Calculated properties

At the r2SCAN+rVV10 level, the band of the O-H stretch of weakly hydrogen-bonded OH bonded to Si (one mode per cell) at the reacting site before the step O-HfCl3* + iPrOH → O-HfCl2(OiPr)* + HCl (earlier: HfCl4 binds at O-H and loses Cl as HCl) on hydroxylated (101) face of α-cristobalite SiO2 with 4.9 OH nm⁻² present as single silanols (lateral cell size 1.6 nm²) shows a ⟨d⟩ of the stretching bonds of 0.963 angstrom, a bond-parallel Cartesian force constant k_∥ between the two bonded atoms of 49.5 eV/Å² and a H-bond contact distance between H and O of 2.48 angstrom.
According to GGA-PBEsol, the band of the antisymmetric Si-N stretch of N bonded to Hf and three Si (mixed with the Si-N stretch of NH bonded to Hf and Si; the lower in wavenumber of 2 such; one mode per cell) at the reacting site after the step N-Hf(NH2)(NMe2)2* + NH3 → N-Hf(NH2)2(NMe2)* + HNMe2 (earlier: Hf(NMe2)4 binds at N-H and loses NMe2 as HNMe2, then NH3 replaces the grafted group's NMe2 with NH2, releasing HNMe2) on β-Si3N4(0001) with NH2 and NH coverages of 6.0 and 6.0 nm⁻² (lateral cell size 1.5 nm²) (remark: another conformer than in r2SCAN+rVV10; the product may have lower forms) has a ⟨d⟩ of the stretching bonds of 1.744 angstrom.
At the rev-vdW-DF2 level, the band of the C-C stretch of CH3 bonded to C (one mode per cell) at the reacting site before the step O-H* + O-ZnEt* → (O)2Zn* + C2H6 (earlier: ZnEt2 binds at O-H and loses Et as C2H6) on a-InGaZnO4 surface at a coverage of 6.9 OH/nm² (lateral cell size 1.2 nm²) (remark: one small patch, and a learned potential made the glass) shows a ⟨d⟩ of the stretching bonds of 1.533 angstrom.
According to r2SCAN+rVV10, the band of the Si-H stretch of SiH bonded to Ge and two Si (2 modes per cell) at the reacting site after the step Si2H6(g) → Si2H5* + H* (at two bonded surface atoms (bare Si and bare Ge)) on otherwise hydrogen-covered silicon (110) face (lateral cell size 1.3 nm²) (remark: the product may have lower forms) has a ⟨d⟩ of the stretching bonds of 1.495 angstrom and a bond-parallel Cartesian force constant k_∥ between the two bonded atoms of 15.8 eV/Å².
At the GGA-PBEsol level, the band of the Mo-N stretch of NH2 bonded to Mo and N (mixed with the skeletal bend at NH bonded to two Mo and N; one mode per cell) at the reacting site after the step N2H4 → NHNH2* + H* (N2H4 dissociates at a bond to H) on θ_O = 0.5 ML on Mo(110), threefold hollow sites, (2×1) (lateral cell size 1.1 nm²) (remark: the product may have lower forms) shows a ⟨d⟩ of the stretching bonds of 2.257 angstrom.